Q: What does r2SCAN give for LaRh2Si2N (I4/mmm)?
A: The average DOS within approximately ±0.2 eV of the Fermi level is 0.335 states/eV per atom.

Q: What does SevenNet-0 (machine-learned potential) give for trigonal CaScCu$_2$Ge$_2$ (P$\bar{3}$m1, #164)?
A: The lowest zone-center optical phonon frequency (negative if imaginary) is 81.12 cm^-1.

Q: What does r2SCAN give for monoclinic Ag$_4$Sn (C2/m, #12)?
A: The mean distance d$_{avg}$ of the 12 nearest atoms from the Sn site is 2.975 Å.

Task: estimate the vdW-DF result for hR24-WB$_3$.
Answer: E$_{form}$ -0.29 eV per atom

Task: estimate the SevenNet-l3i5+D3(BJ) (machine-learned potential) result for triclinic CsTaOBrCl$_3$ (P1, #1).
Answer: E$_{form}$ -1.91 eV per atom

Task: estimate the PBEsol result for hexagonal V$_4$In$_3$ (P6/mmm, #191) (remark: not the ground state; doubtful).
Answer: stiffness matrix element C33 244.8 GPa, stiffness matrix element C44 76.99 GPa, VRH Poisson's ratio 0.324, isotropic aggregate V$_P$ 4.877 km/s, shear sound speed (polycrystalline) 2.489 km/s and Debye temperature from elastic constants 322.9 K

Task: estimate the r2SCAN+SOC result for tetragonal W$_2$Si (I4/mcm, #140).
Answer: average DOS within approximately ±0.2 eV of the Fermi level 0.581 states/eV per atom

Task: estimate the PBEsol result for GdY5Ag4Al2 (I4/mmm).
Answer: average DOS within approximately ±0.4 eV of the Fermi level 1.026 states/eV per atom, electron spin polarization in an energy window around E$_F$ -21.25 %, Hill shear modulus 32.05 GPa, modulus of elasticity (Hill average) 83.66 GPa, highest Gamma-point phonon wavenumber of the calculated cell 262.3 cm^-1 and largest atomic spin magnetic moment 7.051 μ_B